optB88-vdW//r2SCAN+rVV10 run on amorphous Al2O3 surface with an OH density of 7.2 nm⁻², reaction [C6H5S]* + Mo(CO)6 → [C6H5S]Mo(CO)5* + CO at a full inhibitor layer of benzenethiol (bound by PhSH + OH* → C6H5S* + H2O; 2.7 per nm²), 1.11 nm² cell (remark: not checked against measurements; from a constrained structure, not a true saddle; one patch of a glass that a learned potential made; the slab has a lower form) finished: transition-state energy (relative to the separated reactants) = 0.23 eV, activation barrier (from the adsorbed state) = 1.30 eV
optB88-vdW//r2SCAN+rVV10 run on amorphous SiO2 with 4.1 OH per nm², reaction O-[C2H6ClSi]* + MoO2Cl2 → O-MoOCl2(O[C2H6ClSi])* at a full inhibitor layer of dichlorodimethylsilane (bound by SiMe2Cl2 + H* → SiC2H6Cl* + HCl; 2.8 per nm²), 1.45 nm² cell (remark: not checked against measurements; one patch of a glass that a learned potential made; the slab has a lower form) finished: transition-state energy (relative to the separated reactants) = 1.06 eV, activation barrier (from the adsorbed state) = 1.61 eV, reaction energy (from the separated reactants to the adsorbed products) = -0.42 eV